First-principles data

Task: estimate the PBE result for Zr4CoAs (P4/mcc).
Answer: magnetic moment 0.00 μB/atom

Q: What does revPBE give for zinc-blende AlP (#216)?
A: The hole mass (harmonic mean over directions) is 0.345 m_e.

When unstrained BaTiO3 (tetragonal perovskite) is measured, the band gap is 3.2 eV (approximate value).
Q: What does GW (G0W0 from LDA) give for rhombohedral BaTiO$_{3}$ (+1% biaxial strain in the (0001) plane)?
A: The calculated band gap is 4.10 eV.

Task: estimate the GFN1-xTB (tight binding) result for tetragonal Si$_{3}$GeSn$_{2}$ (#119) (at 1 GPa).
Answer: volume 25.4 Å³/atom

Task: estimate the r²SCAN+rVV10 result for Sn2SbVO6 (Amm2) (on the lattice of Sn2SbNbO6).
Answer: calculated smallest direct gap 1.410 eV

In experiments on Ge (Fd-3m) at ambient pressure, the density is 5.327 g/cm³ (298 K, given as specific gravity).
Q: What does PBE give for diamond-cubic Ge (Fd-3m) (at 2.5 GPa)?
A: The density is 5.222 g/cm³, the mean distance to the nearest neighbour is 2.466 Å and the shortest distance from Ge to another atom is 2.466 Å.

Q: What does PBEsol give for monoclinic ordered Mg$_{0.125}$Zn$_{0.875}$O (#12) (-0.5% biaxial strain in the (001) plane)?
A: The calculated smallest direct gap is 1.184 eV.

Task: estimate the PBEsol result for monoclinic Li$_{4}$InVO$_{6}$ (#8) (+1% biaxial strain in the (001) plane, other dimensions held).
Answer: mean distance to the nearest neighbour 1.815 Å, shortest distance from O to its first shell of neighbours 1.700 Å and longest distance from O to its first shell of neighbours 1.970 Å

Q: What does PBE give for WC-type ZrTe (+0.75% biaxial strain in the (0001) plane) (remark: doubtful)?
A: The density of states within about 0.2 eV of the Fermi level is 0.173 states/eV per atom.

Q: What does PBEsol give for monoclinic GeSi$_{2}$N$_{4}$ (#6) (+3% uniaxial strain along [010], other dimensions held)?
A: The uniaxial stress, positive in tension is 13.49 GPa.

Q: What does r²SCAN give for triclinic In$_{4}$P$_{3}$Cl$_{3}$ (#2) (remark: doubtful: it includes the strain energy of another functional's geometry)?
A: The formation energy is -0.52 eV/atom.

Q: What does PBE+D4 give for trigonal In$_{3}$AlGa$_{2}$N$_{6}$ (#157)?
A: The formation energy is -0.36 eV/atom.